Calculated properties

Q: What does DFT (PBEsol) give for the (010) surface of GeSiP2 [Cm] (6.9 Å film)?
A: The theoretical minimum direct band gap is 0.533 eV.

Task: estimate the revPBE+D3(BJ) result for a sheet of BiSbSeTe2 [R3m] (3 layers).
Answer: theoretical minimum direct band gap 0.319 eV